B20 NiSi, (001)-oriented surface, 11.2 Å film / DFT (LDA) / work function 4.92 eV; vs observed: NiSi (Pnma): work function 4.82 eV
Ca6S2OCl6 [P-31m] / r²SCAN+D3(BJ) / theoretical band gap 4.23 eV
ordered Hf0.5Zr0.5Ga [I4_1md], (110)-oriented surface, 4.1 Å film / hybrid DFT (HSE06) (remark: doubtful: it includes the strain energy of another functional's geometry) / surface energy 1.82 J/m²
MgBeCd2Te4 [Cm], (010)-oriented surface, 4.4 Å film / DFT (r2SCAN) / electron affinity 2.98 eV
TaNbP2 [Pc], (010) surface, 14.1 Å film / hybrid DFT (HSE06) / theoretical smallest direct gap 0.265 eV
Y2Cu2O5 [C2/m], (100)-oriented surface, 22.9 Å film / r²SCAN+D3(BJ) / work function 4.91 eV
SC16 GaAs [Pa-3], Bi-for-Ga substitution, 1 in 16 / hybrid DFT (HSE06) / theoretical widest gap near the Fermi level 0.475 eV / theoretical gap between filled and empty levels 0.475 eV; vs observed: GaAs (phase not stated): band gap 1.42 eV (approximate, undoped)
Na3WO3F3 [R3] / DFT (r2SCAN) / volume 13.1 Å³ per atom